BEEF-vdW predicts that a Bi-for-Pt substitution (BiPt) in PtTiTe₄ [P3̄m1] (substitution level 1/4) has a DOS near E_F (about ±0.4 eV) of 0.587 states/eV per atom.
DFT-HSE06 gives a (112̄0)-oriented CrCsSe₂ surface [R3̄m] (film thickness 5.8 Å) a magnetic moment of 0.75 Bohr magnetons per atom.
PET-OMAD-S (machine-learned potential) gives Sc4HfN5 [Immm] an atomic volume of 11.1 Å³ per atom.
DFT-HSE06 gives an As-for-Sb substitution (AsSb) in Pd₆SiSb₂ [P31m] (substitution level 1/12) a DOS near E_F (about ±0.4 eV) of 0.269 states/eV per atom.
MACE-MPA-0 (machine-learned potential) predicts that a neutral Ag vacancy (VAg) in Ag₂Sr₃ [R3̄] (30-atom simulation cell, Ag-rich chemical potentials) has a defect formation energy of 0.83 eV.
DD-r2SCANH predicts that Bi2CN17 [P1] (far pair) has a computed energy gap between occupied and unoccupied states of 2.107 eV, a total spin moment m_s of the cell of 2 μB and a largest on-site spin moment of 0.268 μB.
HISS gives the (010) surface of ZnWO4 [P21/c] (9.3 Å film) a CBM depth below vacuum of 4.05 eV.
r2SCAN+SOC gives a (100)-oriented PtV₃N surface [C2/m] (film thickness 17.6 Å) (remark: doubtful: it includes the strain energy of another functional's geometry) a surface formation energy of 2.67 J m⁻².